{"formula": "amorphous InGaZnO4 quenched at 3 K/ps", "case": "O atom (neighbours In at 2.10 Å (which has 5 O), In at 2.14 Å (6 O), In at 2.15 Å (6 O); 2.76 Å from the defect) at an O vacancy holding one H (charge +1; as H on metal; the missing O was bonded to 2 In and 1 Ga; nearest metals Ga at 1.9 Å, In at 2.0 Å, In at 2.4 Å, Ga at 3.3 Å and Zn at 3.4 Å)", "xc": "LAK on r²SCAN geometries", "remark": "such values missed their lab check; a learned potential made the glass", "quadrupole coupling C_Q of ¹⁷O [MHz]": 3.40, "field-gradient asymmetry η": 0.53}